Calculated properties

At the DFT-LDA level, a neutral O interstitial in Mg2SnSiO6 (space group R3) (40-atom cell, from the pure elements) (remark: doubtful: it includes the strain energy of another functional's geometry) shows a formation energy of 1.54 eV.
At the PBE+D3(BJ) level, a neutral Pb vacancy in SrCa3Pb12 (space group Im-3m) (32-atom cell, from the pure elements) (remark: doubtful: it includes the strain energy of another functional's geometry) shows a formation energy of 1.29 eV.
According to SevenNet-l3i5+D3(BJ) (machine-learned potential), a neutral V_Sn center in SrInSn (space group P63/mmc) (36-atom cell, from the pure elements) has a formation energy of 1.05 eV.
According to DFT (PBEsol), a neutral Ba vacancy in BaCl2 (space group Pnma) (24-atom cell, Cl-rich) has a formation energy of 0.93 eV.
At the LAK level, a neutral V_Cl center in rock salt silver chloride (space group Fm-3m) (32-atom cell, Ag-rich) (remark: doubtful: it includes the strain energy of another functional's geometry) shows a formation energy of 0.88 eV.
At the SevenNet-l3i5 (machine-learned potential) level, a neutral Hg_Cd center (next to 3 S and 1 Se) in Cd2HgS2Se (space group P3m1) (24-atom cell, from the pure elements) shows a formation energy of 0.97 eV.
At the r2SCAN+rVV10 level, a neutral V_S center (site 3 of 4) in WMo3S8 (space group Pmm2) (24-atom cell, from the pure elements) (remark: doubtful: it includes the strain energy of another functional's geometry) shows a formation energy of 3.43 eV.
At the DFT (PBE) level, a neutral V_S center in Na3AuS2 (space group R-3c) (24-atom cell, from the pure elements) (remark: doubtful: it includes the strain energy of another functional's geometry) shows a formation energy of 2.62 eV.
At the MACE-MPA-0 (machine-learned potential) level, a neutral V_P center in palladium thiophosphate (space group P-3m1) (26-atom cell, from the pure elements) (remark: doubtful: it includes the strain energy of another functional's geometry) shows a formation energy of 1.36 eV.
At the DFT (PBE) level, a neutral Te_Se center in TeSe2 (space group P43212) (24-atom cell, Se-rich) shows a formation energy of -0.13 eV.
According to r2SCAN meta-GGA, a neutral V_P center (next to 2 Al and 2 In) in In2AlP2Sb (space group Imm2) (30-atom cell, from the pure elements) has a formation energy of 3.43 eV.
At the r2SCAN+rVV10 level, a neutral S_i center in Ga4Se3S (space group P3m1) (under -2.4% of biaxial strain in the (0001) plane, 32-atom cell, from the pure elements) (remark: doubtful: it includes the strain energy of another functional's geometry) shows a formation energy of 1.81 eV.
At the DFT (PBE) level, a neutral V_S center (site 1 of 2) in Zn3S2Se (space group R3m) (24-atom cell, from the pure elements) (remark: doubtful: it includes the strain energy of another functional's geometry) shows a formation energy of 3.35 eV.
According to AM05, a neutral V_Se center (site 3 of 3) in Mg6S2Se3Te (space group P3m1) (48-atom cell, from the pure elements) (remark: doubtful: it includes the strain energy of another functional's geometry) has a formation energy of 3.94 eV.
At the DFT (PBE) level, a neutral Sn-on-Hf antisite in Ba3Hf2SnO9 (space group P-3m1) (30-atom cell, from the pure elements) (remark: doubtful) shows a formation energy of 6.03 eV.
At the r2SCAN+D4 level, a neutral Se vacancy (site 2 of 2) in γ-GaSe (space group R3m) (52-atom cell, Se-rich) (remark: doubtful: it includes the strain energy of another functional's geometry) shows a formation energy of 3.21 eV.
According to DFT (PBEsol), a neutral Zn interstitial in CdZnSe2 (space group P3m1) (32-atom cell, from the pure elements) has a formation energy of 1.86 eV.
According to r2SCAN+rVV10, a neutral V_Si center (site 3 of 5) in PbSi5C6 (space group Pm) (24-atom cell, from the pure elements) (remark: doubtful: it includes the strain energy of another functional's geometry) has a formation energy of 6.45 eV.
According to PET-OMAD-S (machine-learned potential), a neutral Ge-on-Si antisite (site 6 of 6) in SiGe (space group P1) (48-atom cell, Ge-rich) has a formation energy of 0.04 eV.
At the PET-OMat-S (machine-learned potential) level, a neutral V_Mo center (next to 5 Se and 1 Te) in W2Mo2Se7Te (space group Pm) (24-atom cell, from the pure elements) (remark: doubtful: it includes the strain energy of another functional's geometry) shows a formation energy of 4.24 eV.
According to DFT (PBE), a neutral Cs_i center in CsCu2I3 (space group Cmcm) (24-atom cell, from the pure elements) has a formation energy of 0.49 eV.
At the DFT (PBE) level, a neutral Ga_As center in Ga4SbAs3 (space group P-43m) (32-atom cell, from the pure elements) shows a formation energy of 1.61 eV.
According to MACE-MPA-0 (machine-learned potential), a neutral V_O center (4-fold site) in Sr2HfTiO6 (space group I4/m) (30-atom cell, from the pure elements) has a formation energy of 5.88 eV.
At the rev-vdW-DF2 level, a neutral V_Ru center in BaRuNiAs2 (space group I-4m2) (25-atom cell, from the pure elements) shows a formation energy of 0.23 eV.